- hexagonal SrNiP (space group #194): r2SCAN visible light transmittance of a 10 nm film 47 %